Calculated properties

[HSE06+D3] ZrSSe (space group Pmn21), free-standing 2D crystal, 2 ML: theoretical band gap = 1.4 eV; vs observed: ZrSSe (P-3m1): band gap 1.46 eV (single crystal, n-type, approximate)
[DFT-HSE06] BeRb4P2, (11-20)-cut slab, slab thickness of about 9 Å, indexed in the ordered cell, Be atoms nearest the surface replaced with Sn: theoretical band gap = 0.6 eV
[DFT-r2SCAN] IrBaAs2, (001)-cut slab, ~11 Å thick, indexed on the ordered crystal's axes: theoretical band gap = 0.0 eV
[DFT-PBEsol] MnBiO4, (110) film, about 8 Å thick (on the ordered crystal's own axes), with S for the outermost O: theoretical band gap = 0.0 eV
[HSEsol] La2PdAs (space group Cmcm), (001) surface, 8.7 Å film: theoretical band gap = 0.0 eV
[DFT-HSE06] TaNbC2 (space group I41/amd): theoretical band gap = 0.0 eV
[HISS] ZnSrOTe(100) (space group Cmc21), 8.5 Å thick film: theoretical band gap = 3.6 eV
[DFT-HSE06] K2PbSeTe (space group P21/m): theoretical band gap = 1.6 eV
[DFT-HSE06] CuMgP(10-10) (space group P-62m), 21.7 Å thick film: theoretical band gap = 0.4 eV
[DFT-HSE06] CaF2 (space group Fm-3m), (311) surface, 11.5 Å film: theoretical band gap = 7.5 eV; vs observed: bulk CaF2 (Fm-3m): band gap 12.0 eV (approximate value)
[DFT-PBEsol] ordered PbS0.5Se0.25Te0.25 (space group C2/m): theoretical band gap = 0.3 eV
[DFT-PBEsol] Zr2Y3CaN6(100) (space group C2/m), 7.1 Å thick film: theoretical band gap = 0.0 eV
[DFT-HSE06] TlPdGd (space group P-62m): theoretical band gap = 0.0 eV
[DFT-HSE06] AgLaSeTe(11-20) (space group R-3m), 11.8 Å thick film: theoretical band gap = 2.3 eV
[DFT-PBEsol] HfPtNiZn (space group I-4m2), (100) surface, 7.9 Å film: theoretical band gap = 0.0 eV
[DFT-HSE06] NbGa2PO8 (space group P-4): theoretical band gap = 6.5 eV